Calculated properties

crystal, space group, theory, remark, formation energy from the elements [eV atom⁻¹]
Bi2Ge2O7, C2/m, DFT-PBEsol, -, -1.56
Co1 Hf6 Ir1, I4/mmm, MACE-MPA-0 (machine-learned potential), -, -0.32
B5 In1 P3 Sb3, P3m1, hybrid DFT (HSE06), doubtful: it includes the strain energy of another functional's geometry, 0.08
Pb8 Si3 Sn1, P3m1, DFT (r2SCAN), doubtful: it includes the strain energy of another functional's geometry, 0.39
Al1 Co2 Si2, P-3m1, MACE-MPA-0 (machine-learned potential), -, -0.54
L21 TiRu2Al, -, MS2, -, -0.82
Ge1 Pd2 Si1 Ti2, Pmc21, DFT (r2SCAN), -, -0.81
As1 In1 Na1, C2/m, MACE-MPA-0 (machine-learned potential), -, -0.35